DFT results

ZnTe co-doped with 10^20.7 cm⁻³ Li and 10^20.6 cm⁻³ Al and grown at 1000 °C with an anion share of 0.4
functional: VASP (PBEsol with hybrid band edges)
log₁₀(p/cm⁻³): 17.43
log10 concentration at the solubility limit (at./cm³): 21.17
supersaturation expressed as a chemical potential difference: -0.127 eV

GaAs, doped with 10^20.6 cm⁻³ Be, grown at 1000 °C with anion share 0.67
functional: HSE (33% exact exchange) defect energies in mass action
log₁₀(p/cm⁻³): 20.45

4H-SiC crystal grown at 1900 °C (anion share 0.8) with Al incorporated at 10^17.4 cm⁻³
functional: VASP (PBEsol with hybrid band edges)
log₁₀(p/cm⁻³): 15.49
base-10 logarithm of the compensating charge per cubic centimeter: 14.12
supersaturation expressed as a chemical potential difference: -1.69 eV

GaSb doped to 10^18.82 cm⁻³ with zinc and grown at 700 °C with the anion chemical potential a fraction 0.4 of the way from the anion-poor to the anion-rich limit
functional: VASP (PBEsol with hybrid band edges)
log₁₀(p/cm⁻³): 18.94
base-10 logarithm of the compensating charge per cubic centimeter: 15.75
log10 concentration at the solubility limit (at./cm³): 20.29
supersaturation expressed as a chemical potential difference: -0.641 eV